Computed values

According to PBEsol on r2SCAN geometries, V on Ti's site in TiSi2 (Cmcm) (remark: not checked against measurements) has a solution energy of V relative to bulk V and bulk Ti of 0.90 eV.

According to ωB97X-D3(BJ), Pt(CH3O)(CH3)(CO)2 + CH3OH → Pt(CH3O)2(CO)2 + CH4 (gas-phase protonolysis) has an entropy of reaction at 298 K and 1 bar of -31.0 J/(mol K) and a ΔZPE of reaction of -3.1 kJ mol⁻¹.

At the BEEF-vdW on rescaled rev-vdW-DF2 geometries level, subsurface interstitial B under the Al-terminated γ-TiAl(110) surface (indices of the four-atom cell, 1.5 B atoms/nm², most stable site 2.15 to 5 Å deep) (remark: the same calculation in rev-vdW-DF2 missed its lab check on pure metals) shows an energy change on absorbing one boron atom from BH3 gas, leaving 3/2 H2 in the gas phase (negative if energy is released) of -0.59 eV and an energy relative to adsorbed B of -0.39 eV.

At the HSE06 ΔSCF on r2SCAN+rVV10 geometries level, an S atom (in SH; bonded to H, and to 2 La of the surface; accepting an H bond from O) of the adsorbed product of the step OH* + H2S → SH* + H2O on hydroxylated hexagonal La2O3(0001), with 10.0 OH per nm² (coverage 0.83 per nm²) (remark: not checked against measurements; one of several forms of this termination; the surface is metastable, as it has a lower form; the product may have lower forms; a little less sure, as it converged slowly) shows a S 2p3/2 binding energy shift relative to S bonded to 2 H in gas-phase H2S of -4.87 eV.

According to rev-vdW-DF2, an ordered monolayer of the thiol C11H25NS (R-SH → RS* + H*, R = 11-aminoundecyl, H* on a surface anion) on clean (001) surface of monoclinic WO3 (1-molecule cell, 1.84 molecules/nm²) (remark: not checked against measurements; protons moved, so the layer isn't quite the equation's product) has a grafting energy per molecule from the vapour onto the ungrafted surface (favourable when negative) of -1.79 eV and a monolayer formation energy per unit area from the uncoated surface and the gas (negative if favourable) of -3.3 eV/nm².

At the RPBE//rev-vdW-DF2 level, SiHCl3* → SiHCl2* + Cl* on NiSi(111) (Ni/Si-terminated) with 1.9 nm⁻² of preadsorbed N,N'-dimethylacetamidinate (1.54 nm² cell, Me-amd: N,N'-dimethylacetamidinate) (remark: not checked against measurements; the layer rearranges into a higher form than its reference, and a lower one may exist; the search may have missed a lower arrangement of the layer) shows a reaction energy relative to isolated adsorbed species, without coadsorbate interactions of -2.01 eV.

At the GGA-PBEsol level, the oxygen–vacancy complex (O_{i}–V_{Al}) in AlCu3 (#59) (in the setting with a < b) (remark: not checked against measurements; a lower pair with a displaced host atom isn't counted; only metastable, as the same atoms are lower as a pair) shows a formation energy above that of the most favorable O site, at the Cu-rich extreme where the formation energy of a native defect falls to zero of 0.89 eV, a formation energy above that of the most favorable O site, at the Al-rich extreme where the formation energy of a native defect falls to zero of 1.53 eV and a defect formation energy relative to the lowest-energy O site, with chemical potentials halfway between their extremes of 1.18 eV.

At the ωB97M-V//ωB97X-D3(BJ) level, the gas-phase ligand exchange Pt(CH3)2(CO)2 + SiCl(CH3)3 → Pt(CH3)Cl(CO)2 + Si(CH3)4 (remark: not checked against measurements) shows an activation enthalpy at 298 K relative to the separated reactants on the singlet surface of 199.3 kJ mol⁻¹.

At the HSE level, one N atom replacing one O atom in amorphous In-Zn oxide (In:Zn atomic ratio 1:5) (4-fold O site, pre-defect distances 2.08/2.08 Å to Zn and 2.20/2.31 Å to In) (remark: a learned potential made the glass; not checked against measurements, and a related check on crystals missed; the RPA puts such levels lower in energy; one site in one model; includes a lasting rearrangement of the glass) shows an E_CBM - E(+/-) of 0.61 eV.

According to HSE06 on r2SCAN geometries, an O atom (bonded to 3 In and 1 Ga; 3.12 Å from the defect) at interstitial H (charge -1; as H on metal; nearest metals In at 1.8 Å, In at 2.2 Å, Ga at 3.0 Å, Zn at 3.6 Å and In at 3.7 Å) in amorphous phase of In-Ga-Zn-O with 3:2:1 cation stoichiometry (remark: such values missed their lab check; a learned potential made the glass; usually not the lowest form at this charge; includes a lasting rearrangement of the glass) has a nuclear quadrupole coupling constant C_Q of ¹⁷O of -2.99 MHz.

According to RPBE on r2SCAN+rVV10 geometries, a shorted capacitor of polar (Pca21) Hf0.5Zr0.5O2 (001) between N-ended WN(0001) electrodes (8 cation planes thick, ordered alloy, NiAs-type WN strained to fit the film, abrupt single-domain model, polarization counted from cubic fluorite) (remark: the same calculation in HSE06 missed its lab check; the electrode is strained by up to 7.2%; the relaxation didn't fully converge; an electrode reconstructed) has an electron SBH at the interface on the tail side of the polarization vector of 1.01 eV, an electron SBH at the interface on the head side of the polarization vector of 2.85 eV and an EF − EV at the interface that the polarisation points towards of 1.34 eV.

At the RPBE//rev-vdW-DF2 level, AlH2I adsorbed on Al-terminated D023-ZrAl3(110) (remark: the same calculation in rev-vdW-DF2 missed its lab check on binding energies) shows a G_ads (harmonic), 10 Pa, 200 °C of -0.43 eV, a G_ads (harmonic), 10 Pa, 300 °C of -0.16 eV and a G_ads (harmonic), 10 Pa, 400 °C of 0.11 eV.

According to HSE06 on r2SCAN geometries, an O atom (bonded to 4 In; 3.07 Å from the defect) at an O vacancy (charge 0; the missing O was bonded to 4 In; nearest metals In at 2.0 Å, In at 2.1 Å, In at 2.3 Å, In at 2.8 Å and In at 3.4 Å) in am-In2O3 (remark: such values missed their lab check; a learned potential made the glass; the structure isn't a minimum in HSE06; it may ionize in a larger cell) has a nuclear quadrupole coupling constant C_Q of ¹⁷O of 2.06 MHz.

At the harmonic transition-state theory on RPBE//rev-vdW-DF2 level, the reaction HCOOH* → HCO* + OH* on Rh(111) precovered with 1.9 (MeCp) per nm² (periodic surface cell of 1.57 square nanometres) (remark: the reactant is unbound in this method, so this means little) shows a base-10 logarithm of the forward reaction rate constant in s⁻¹ at 200 °C of 6.3, a base-10 logarithm of the forward reaction rate constant in s⁻¹ at 300 °C of 7.3 and a base-10 logarithm of the forward reaction rate constant in s⁻¹ at 400 °C of 8.0.

At the TASK on r2SCAN+rVV10 geometries level, 2H-MoTe2 (space group P63/mmc) with C replacing 2.08% of the Te atoms (5.4×10²⁰ cm⁻³) (layered bulk crystal, periodic neutral dopants, pristine r2SCAN+rVV10 cell, no SOC) (remark: not checked against measurements; other states lie between the host-like edges) shows a calculated doping-induced band gap change between the host-like band edges of 0.096 eV.

At the r2SCAN+rVV10 level, the band of the rock of CH3 bonded to Si (mixed with the antisymmetric Si-C stretch of CH3 bonded to Si; the 3rd highest in wavenumber of 3 such; 2 modes per cell) at the reacting site before the step O-SiMe3* + HfCl4 → O-HfCl3* + SiMe3Cl (earlier: SiMe3(NMe2) binds at O-H and loses NMe2 as HNMe2) on α-cristobalite SiO2(101) with 4.9 single silanols per nm² (1.6 nm² cell) (remark: such values missed their lab check in r2SCAN+rVV10; less sure, as it couples to atoms that were held) shows an intensity-weighted band center in the harmonic approximation of 666 cm⁻¹ and a vibrational wavenumber in the harmonic approximation with hydrogen exchanged for deuterium of 502 cm⁻¹.